First-principles data

- barium aluminum tantalum oxide (Ba₂AlTaO₆) (space group Fm3̄m), neutral antisite Ta on the Al sublattice, cell size N_atoms = 40: HSE06 (remark: doubtful) total magnetic moment per cell 0.500 μ_B, maximum spin magnetic moment on a single atom 0.228 μ_B
- Ir-Co-Pt compound IrCoPt (space group I4mm), substitutional Mn impurity at the Ir site, 1 in every 18 substituted: r2SCAN+rVV10 (remark: doubtful) total magnetic moment per cell 2.791 μ_B
- NaLiY2F8 (space group Cmcm), neutral Li interstitial, 24-atom cell: r2SCAN+D3(BJ) total magnetic moment per cell 1 μ_B, maximum spin magnetic moment on a single atom 0.096 μ_B
- orthorhombic CuGeO3 (space group Pmma), Mg substituting for Ge, 1 in 6: r2SCAN+rVV10 (remark: not the ground state) total magnetic moment per cell 4 μ_B, maximum spin magnetic moment on a single atom 0.673 μ_B
- ordered Mg₀.₆₂₅Zn₀.₃₇₅O (space group F222), neutral interstitial F, cell size N_atoms = 32: rev-vdW-DF2 total magnetic moment per cell 1 μ_B, maximum spin magnetic moment on a single atom 0.565 μ_B
- thortveitite-type Sc2Ge2O7 (space group C2/m), V substituting for Ge, 25% V: MS1 total magnetic moment per cell 1 μ_B, maximum spin magnetic moment on a single atom 0.951 μ_B
- calcium aluminum oxide (CaAl₂O₄) (space group P2₁/m), substitutional P impurity at the O site (site 2 of 4), doped with 3.12% phosphorus: LDA total magnetic moment per cell 1 μ_B, maximum spin magnetic moment on a single atom 0.708 μ_B
- ordered Ga₀.₇₅Al₀.₂₅P₀.₅As₀.₅ (space group Cmm2), neutral antisite Ga on the As sublattice, cell size N_atoms = 32: PBEsol (remark: doubtful: the moment doesn't fit the electron count, so bands are partly filled on this k-mesh) total magnetic moment per cell 0.876 μ_B, maximum spin magnetic moment on a single atom 0.123 μ_B
- BeCu2I4 (space group I-42m), neutral Be vacancy, 35-atom cell: WC (remark: doubtful) total magnetic moment per cell 0.500 μ_B, maximum spin magnetic moment on a single atom 0.029 μ_B
- ZrCaTeO₆ (space group P312), substitutional H impurity at the O site, 1 in every 18 substituted: AM05 total magnetic moment per cell 0.997 μ_B, maximum spin magnetic moment on a single atom 0.189 μ_B
- Ni2GeO4 (space group Fd-3m), Br substituting for O, 1 in 16: r2SCAN+rVV10 total magnetic moment per cell 15 μ_B, maximum spin magnetic moment on a single atom 1.667 μ_B
- mercury indium sulfide (HgIn₂S₄) (space group I4₁/amd), neutral native S interstitial, cell size N_atoms = 28: r²SCAN total magnetic moment per cell 0.000 μ_B, maximum spin magnetic moment on a single atom 0.000 μ_B